- rock-salt TiN in Fm-3m, (001) surface, 8.4 Å film: PBEsol average nearest-neighbor distance 2.034 Å, geometric slab thickness excluding atomic radii 6.398 Å, min. internuclear distance 1.966 Å
- Cu4Zr3Pd in Im-3m: PET-OMat-S (machine-learned potential) highest Γ-point phonon frequency of the simulation cell 218.9 cm-1
- MoW5C3Si3 in No. 157: SevenNet-0 (machine-learned potential) cell volume per atom 12.8 Å³/atom
- TiSiC2 in No. 156, P(C) center (site 2 of 6), 1 in 24: PBE calculated max. energy gap near EF 0.697 eV, calculated HOMO-LUMO gap 0.076 eV
- TaW2Mo2 in No. 42, (010) surface plane, 4.5 Å film: PBE surface formation energy 2.82 J/m²
- TiMoS4 in No. 187, Sc(Ti) center, 1 in 4: revTPSS DOS within ~0.4 eV of EF 0.168 states/eV per atom
- WMoSTe3 in No. 8: HSE06@PBE calculated min. direct gap 1.417 eV
- InB3P2Sb2 in No. 160, Sn(In) center, 1 in 4: PBE ΔE_sub 0.66 eV
- RuNiSi4 in P4/mmm, (101) surface, 6.4 Å film: r²SCAN DOS within ~0.2 eV of EF 0.392 states/eV per atom
- BaCaW2O8 in No. 82: PBE (remark: doubtful) average electron effective mass 1.88 m0
- Si3Ge3N8 in No. 5: r²SCAN bulk modulus K 242 GPa
- AuCd3 in No. 221: PBEsol lattice constant a 4.233 Å